Computed values

When substitutional B on the O site in ZnInGaO4 (IGZO) (space group R3m) (Wyckoff 3a site, 3-fold coordinated by Ga, mean neighbour distance 1.91 Å) is calculated with DD-RSH-CAM (remark: this charge state isn't settled), the B–O nearest-neighbour bond length for charge +5 is 1.37 angstrom, the B displacement from the ideal lattice site, charge state +5 is 2.47 angstrom, the B–O nearest-neighbour bond length for charge +3 is 1.38 angstrom and the B displacement from the ideal lattice site, charge state +3 is 2.58 angstrom.

We ran transition-state theory on ωB97M-V//r2SCAN+rVV10 on 1,2,4-triazole adsorbed on methylated amorphous SiO2 (a model of SiOCH), with 2.8 Si-CH3 and 1.4 OH per nm² (1.45 nm² cell, gas at 10 Pa) (remark: not checked against measurements; one patch of a glass that a learned potential made; the slab may have a lower form) and found that its log10(θ) at adsorption-desorption equilibrium for the intact molecule, 250 °C, reactions ignored is -4.3.